* OH-covered amorphous Al2O3 (7.2 nm⁻²), etch step *Al + *OH + HF(g) + NH3(g) → *Al-F + H2O(g) + NH3(g) (HF turning OH into H2O, with NH3 as the proton's relay), 1.11 nm² surface cell: rev-vdW-DF2//r²SCAN+rVV10 (remark: not checked against measurements; one patch of a glass that a learned potential made; other bonds change too; the surface is metastable, as it has a lower form) reaction energy from the separated reactants to the separated products, at the best site found -0.68 eV
* isolated neutral Sc–Rh atom pair, spin-polarized (unrestricted), lowest state found: scalar-relativistic r²SCAN ⟨S²⟩ at 1.2 Å 0.00, ⟨S²⟩ at 1.3 Å 0.00, ⟨S²⟩ at 1.4 Å 0.00, ⟨S²⟩ at 1.5 Å 0.05, ⟨S²⟩ at 1.6 Å 0.00, ⟨S²⟩ at 1.8 Å 0.00
* gas-phase reaction LaCp3(PH3) → LaCp3 + PH3: ωB97M-V//PBE0-D3(BJ) (remark: not checked against measurements) bond dissociation enthalpy at 298 K 47.6 kJ mol⁻¹, Gibbs free energy change of the reaction at 298 K and 1 bar 6 kJ mol⁻¹, Gibbs free energy change of the reaction at 500 K and 1 bar -23 kJ mol⁻¹, Gibbs free energy change of the reaction at 700 K and 1 bar -52 kJ mol⁻¹
* GaN:La (8.33 cat%), layered hexagonal structure with the layers fixed flat, in-plane lattice fixed to that of wurtzite (0001) at +3% biaxial strain, one Ga44La4N48 special quasirandom structure: HSE06 on r²SCAN+rVV10 geometries (remark: not checked against measurements) valence band offset (this phase's VBM minus the wurtzite film's, aligned on the anions) 0.29 eV, lowest unoccupied level with respect to that of the wurtzite film, using the anions for alignment 0.21 eV
* monoclinic ZrO2 (space group P2_1/c, #14), germanium replacing zirconium, total magnetic moment 1 μB for q = +1 and 0 μB for q = 0: r2SCAN (remark: such values missed their lab check) effective phonon energy at charge +1, +1/0 configuration coordinate 31 meV, Franck–Condon energy EFC in final charge state 0, from the ground-state geometry of initial charge state +1 0.95 eV, mean number of phonons emitted (Huang–Rhys factor) on relaxing in charge state 0 from the charge +1 geometry 20, effective phonon energy at charge 0, +1/0 configuration coordinate 40 meV, photoluminescence linewidth at 0 K for recombination of a conduction-band electron with the defect in charge state +1 0.55 eV
* amorphous HfO2 with 6.7×10¹⁴ OH/cm², reaction O-H* + HfCl4 → O-HfCl3* + HCl at a full inhibitor layer of (dimethylamino)trimethylsilane (bound by SiMe3(NMe2) + H* → SiC3H9* + C2H7N; 2.5 per nm²), less one molecule per cell,, 1.19 nm² supercell: optB88-vdW//r²SCAN+rVV10 (remark: not checked against measurements; from a constrained structure, not a true saddle; one patch of a glass that a learned potential made; the products lie above the transition state) ΔETS (vs. separated reactants) -1.02 eV, ETS(inhibited) − ETS(uninhibited), each at its best site 0.47 eV
* a-InGaZnO4 at a low density of 5.53 g/cm³, O atom (bonded to 3 In and 1 Zn at 2.09 to 2.16 Å), pristine, quenched model 3: r2SCAN (remark: such values missed their lab check; a learned potential made the glass) ¹⁷O NMR quadrupolar coupling parameter C_Q -2.88 MHz, EFG asymmetry parameter η 0.39
* otherwise H-terminated Si(110), band of the bend of SiH bonded to Ge and two Si (2 modes per cell) at the reacting site after the step GeH3* → GeH* + H2(g) (at two bonded surface atoms (Ge-GeH3 and Ge-H)), cell area 1.3 nm²: PBEsol (remark: not checked against measurements; the product may have lower forms) integrated IR absorption intensity per cell, polarised along the surface normal 0.7 km/mol
* reaction SiClF2(a) → SiClF(a) + F(a) on RhSi(011) in the MnP structure with Si termination (axes b < a < c): harmonic transition-state theory on rev-vdW-DF2 (remark: this method missed its lab check on barriers) log10(k1/s⁻¹), forward step, T = 200 °C 10.1, log10(k1/s⁻¹), forward step, T = 300 °C 10.5, log10(k1/s⁻¹), forward step, T = 400 °C 10.8, log10 of the reverse reaction rate per site in s⁻¹ at unit coverages and 300 °C 7.3
* CH3NCH adsorbed on the Al-terminated θ-CuAl2(001) surface: rev-vdW-DF2 q_ads (Bader) -1.84 e, work function change upon adsorption at one adsorbate per 1.46 nm² -0.12 eV, highest adsorbate normal-mode frequency (harmonic approximation) 2989 cm^-1
* isolated neutral Al–Ru atom pair, lowest state found, referenced to the free atoms: scalar-relativistic r²SCAN (remark: not checked against measurements) interaction energy ΔE_int at 0.5 Å 1092.3 eV, interaction energy ΔE_int at 0.6 Å 618.1 eV, interaction energy ΔE_int at 0.7 Å 376.2 eV, interaction energy ΔE_int at 0.8 Å 237.1 eV, interaction energy ΔE_int at 0.9 Å 150.7 eV, interaction energy ΔE_int at 1 Å 94.70 eV
* amorphous In-Ga-Zn oxide (In:Ga:Zn = 1:3:2), In atom (bonded to 5 O at 2.02 to 2.27 Å), defect-free, quenched sample 5: r²SCAN with semicore states (remark: such values missed their lab check, which had only other elements; a learned potential made the glass) QCC C_Q for In-115 -336 MHz
* gaseous SO2Cl2, name: sulfuryl chloride: binary-encounter-Bethe (BEB) theory on Hartree-Fock orbitals with an ωB97M-V threshold (remark: not checked against measurements) electron-impact total ionization cross section (TICS) at 200 eV 8.43 Å², electron-impact total ionization cross section (TICS) at 500 eV 5.11 Å², electron-impact total ionization cross section (TICS) at 1000 eV 3.13 Å²
* cubic diamond (C), substitutional magnesium dopant, charge -2, defect conc. 1E20 cm-3, w/o free-carrier scattering: r²SCAN + T-matrix and Boltzmann transport (remark: this method missed its lab check on dopants that give free carriers) avg. phonon-defect scattering rate (ΔM only, f = 4 THz) 0.047 ns⁻¹, avg. phonon-defect scattering rate (ΔM only, f = 6 THz) 0.27 ns⁻¹, avg. phonon-defect scattering rate (ΔM only, f = 8 THz) 1.0 ns⁻¹, avg. phonon-defect scattering rate (ΔM only, f = 12 THz) 10 ns⁻¹, avg. phonon-defect scattering rate (ΔM only, f = 16 THz) 64 ns⁻¹, avg. phonon-defect scattering rate (ΔM only, f = 24 THz) 49 ns⁻¹
* 3C-SiC (space group F-43m, #216), beryllium replacing silicon: r²SCAN with HSE06 band edges charge-state transition level (-/2-) referenced to the VBM 1.43 eV, charge-state transition level (-/2-) under the CBM 0.80 eV [expt.: SiC (phase not stated): defect level above the valence band = 0.42 eV (for Be, Hall mobility, acceptor, one of two levels of double acceptor, simplified analysis, Hall measurements)]
* dissociation of adsorbed MoOCl4 into adsorbed MoOCl3 and Cl on Mo/N-terminated β-Mo2N(001): rev-vdW-DF2 (remark: this method missed its lab check; it probably has a faster way to split) intrinsic activation energy of the surface step, from the adsorbed reactant 0.13 eV, ETS relative to the gas-phase reactant -6.16 eV
* (100)-(2×1) Si0.5Ge0.5 with one H on each dimer atom, etch step (*Ge)2(*SiH)GeF + HF(g) + H2O(g) → (*Ge)(*SiH)GeF2 + *GeH + H2O(g) (HF breaking the Ge-Ge back bond, with H2O as the proton's relay), 1.22 nm² surface cell: rev-vdW-DF2//r²SCAN+rVV10 (remark: not checked against measurements; one random arrangement of the alloy) E_ads of both molecules together before reaction (negative if bound) -0.97 eV, energy of the separated products relative to the separated reactants 0.02 eV, ΔE from separated reactants to adsorbed products, prior to desorption -0.39 eV, energy to desorb the gaseous product 0.41 eV
* gaseous Zr(CH2tBu)Cl3⁺, doublet, rearranged, cation of: trichloro(neopentyl)zirconium: ωB97X-D3(BJ) Hirshfeld charge on Zr 0.64 e, Hirshfeld (stockholder) charge of each Cl atom -0.09 e, unpaired spin population on zirconium from Hirshfeld analysis 0.15, lowest Hirshfeld spin population among the chlorine atoms 0.01, maximum Hirshfeld spin population ρs(Cl) 0.03
* a-InGaO (In:Ga = 1:5), Ga atom (neighbours O at 1.86, 1.87 and 1.92 Å; H at 1.53 Å; nearest metal Ga at 2.94 Å; 1.53 Å from the defect) at interstitial H (charge -1; as H on metal; nearest metals Ga at 1.5 Å, Ga at 2.5 Å, In at 2.5 Å, Ga at 3.0 Å and Ga at 3.2 Å): r²SCAN ΔSCF (remark: not checked against measurements; a learned potential made the glass; usually not the lowest form at this charge; includes a lasting rearrangement of the glass; without the cell's charged background, about 0.2 eV higher per unit of positive charge) Ga 2p BE shift vs. mean Ga BE of the defect-free film -0.47 eV
* wurtzite ZnO (space group P63mc), Be on Zn's site, neutral, averaged over directions: HSE06 (partly with r²SCAN force constants) + T-matrix and Boltzmann transport (remark: the same calculation in r2SCAN missed its lab check) defect concentration for a 10% reduction in lattice thermal conductivity at room temperature 4.7e+19 per cm³, defect concentration for a 50% reduction in lattice thermal conductivity at room temperature 5.8e+20 per cm³
* Pca2₁ HfO2 with 6.25% Al on cation sites and compensating vacancies on 1.56% of O sites, dopants filling adjacent cation planes perpendicular to the b axis in turn, fully relaxed (zero stress), Hf30Al2O63 supercell, single ferroelectric domain, Voigt axes 1 ∥ long lattice vector and 3 ∥ P counted from fluorite: LDA (remark: not checked against measurements) piezoelectric tensor component e33 -1.65 C/m2, piezoelectric tensor component e31 -1.67 C/m2, piezoelectric tensor component e32 -1.49 C/m2, piezoelectric tensor component e15 -0.20 C/m2, piezoelectric tensor component e24 0.75 C/m2
* gaseous MoCp(CO)⁺, triplet, cation of: carbonyl(cyclopentadienyl)molybdenum: ωB97X-D3(BJ) zero-point energy 2.537 eV
* cubic HfN (hafnium nitride) (space group Fm-3m, #225), under [100] uniaxial tensile stress: RPBE true tensile stress σ at ε = 1% 4.98 GPa, true tensile stress σ at ε = 2.5% 11.2 GPa, true tensile stress σ at ε = 5% 19.0 GPa, true tensile stress σ at ε = 7.5% 24.1 GPa
* CHCNCH adsorbate on the Al/Co-terminated CoAl(110) facet: rev-vdW-DF2 q_ads (Bader) -1.64 e, work function change upon adsorption at one adsorbate per 0.91 nm² -0.16 eV, highest adsorbate normal-mode frequency (harmonic approximation) 3005 cm^-1
* a-InGaZnO (In:Ga:Zn = 1:2:1), O atom (bonded to 1 In, 2 Ga and 1 Zn; 2.62 Å from the defect) at an O vacancy holding two H (charge 0; as two H on metals; the missing O was bonded to 1 In, 2 Ga and 1 Zn; nearest metals Ga at 1.8 Å, Ga at 2.1 Å, In at 2.1 Å, Zn at 2.6 Å and Zn at 3.6 Å): LAK on r²SCAN geometries (remark: such values missed their lab check; a learned potential made the glass) ¹⁷O NMR quadrupolar coupling parameter C_Q 1.87 MHz
* OH-terminated hexagonal La2O3(0001) at a coverage of 10.0 OH nm⁻², reaction HfCl4 → HfCl3* + Cl*, supercell area 1.20 nm², p_gas = 10 Pa: transition-state theory on HSE06-D3(BJ)//r²SCAN+rVV10 (remark: r2SCAN+rVV10 missed its lab check on sticking probabilities; includes a rearrangement of the surface; other bonds change too; the slab has a lower form; the surface has many forms, and lower ones may exist) Arrhenius activation energy Ea with the adsorbed state as initial state, T = 250 °C 0.67 eV, log k (base 10, k in s⁻¹) for the surface reaction from the adsorbed state at 250 °C 6.4, log10 of the forward turnover frequency in s⁻¹ at 250 °C, neglecting the reverse reaction 4.1
* gas-phase dissociation GaH3(py) → GaH2(py) + H, py: pyridine: r²SCAN-D4//ωB97X-D3(BJ) (remark: not checked against measurements) BDE(0 K) 3.21 eV
* gaseous C2H, name: ethynyl radical: ωB97X-D3(BJ) zero-point energy 0.409 eV
* zinc-blende phase of Al0.67Sc0.33N in which magnesium substitution for 6.25% of the cations is compensated by vacancies on 2.08% of the nitrogen sublattice, cell and ions relaxed to zero stress, single Al29Sc16Mg3N47 SQS cell: r²SCAN+rVV10 Bader charge of Al (average) 2.47 e, Bader charge of Sc (average) 1.86 e, Bader charge of Mg (average) 1.67 e, Bader charge of N (average) -2.27 e
* densified glassy SiO2, reaction Si-O + HF → Si-F + H-O of one molecule with one Si-O bond, average of 3 typical bonds: r²SCAN+rVV10 (remark: barely checked against measurements; the glass is a bond-switching model; probably about 0.2 eV too low, to judge by coupled cluster on molecules; at some sites the attacked bond doesn't fully break) ΔE‡ (relative to the separated gas molecule and glass) 1.02 eV, barrier to reaction from the molecule's energetically most favourable state beside the bond 0.97 eV
* an isolated pair of neutral Mn and Tl atoms, lowest electronic state found, relative to the separate atoms: scalar-relativistic Hartree-Fock (remark: not checked against measurements; lacks spin-orbit coupling, which matters here) interaction energy ΔE_int at 1 Å 189.6 eV, interaction energy ΔE_int at 1.1 Å 127.4 eV, interaction energy ΔE_int at 1.2 Å 86.68 eV, interaction energy ΔE_int at 1.3 Å 59.75 eV, interaction energy ΔE_int at 1.4 Å 40.44 eV, interaction energy ΔE_int at 1.5 Å 27.61 eV
* a-InGaZnO (In:Ga:Zn = 2:1:1), O atom (bonded to 3 In and 1 Zn at 1.97 to 2.22 Å), pristine, quenched model 1: HSE06 on r²SCAN geometries (remark: such values missed their lab check; a learned potential made the glass) ¹⁷O NMR quadrupolar coupling parameter C_Q -2.13 MHz